crystal & space group & case & method & result \\
\hline
Ta3RhGe2C & Fd-3m & - & r²SCAN & shear modulus 117 GPa; Young's modulus 302 GPa \\
titanium vanadium carbide TiVC2 & R-3m & - & r²SCAN & bulk modulus 293 GPa \\
Zr16PbC8BiTe6 & Amm2 & - & r²SCAN & bulk modulus 139 GPa \\
bixbyite In2O3 & - & neutral O-site vacancy (V_O) & r²SCAN & change of the net moment by a vacancy 0.00 μB \\
β-FeB (210) surface & Pnma & slab: large & r²SCAN & adsorption energy of O by r2SCAN -0.73 eV \\
Cd3GeTe4 & I-42m & - & r2SCAN+rVV10 & net moment 0.00 μB/atom \\
HgAlSiAs3 & C222 & - & r2SCAN+rVV10 & bulk modulus 73 GPa \\
Mn2Ni3Bi4 & P42/m & - & r²SCAN & largest atomic moment 3.84 μB; magnetisation 0.53 T; size of the spin polarisation at Fermi level 34 %; lead of parallel spins over the best other order 16 meV per magnetic atom \\
Lu2Mg7Sn intermetallic & P4/mmm & - & r²SCAN & net moment 0.00 μB/atom \\
niobium palladium sulfide Nb2PdS6 & C2/m & - & r2SCAN+rVV10 & bulk modulus 43 GPa \\
Ta2Co3Be intermetallic & P6_3/mmc & - & r²SCAN & shear modulus 95 GPa; Young's modulus 246 GPa \\
Cu3AsTe4 & Pmn2_1 & - & r²SCAN & volume 26.4 Å³/atom \\
GeS2 & I212121 & (011) surface & r2SCAN+rVV10 & surface energy 0.29 J/m2 \\
BaCu4Ag intermetallic & Cmmm & compare: mixture & RPBE & volume in RPBE 19.29 Å³ per atom; formation energy in RPBE -0.033 eV per atom \\
cesium hafnium zirconium nitride CsHf2Zr2N5 & P6_3/mmc & - & r2SCAN+rVV10 & density 8.83 g/cm³; energy above competing phases 107 meV/atom; cohesive energy 6.66 eV/atom; states at Fermi level 0.15 per eV per atom \\
zirconium tin carbide Zr4SnC3 & P6_3/mmc & - & PBEsol & net moment 0.00 μB/atom \\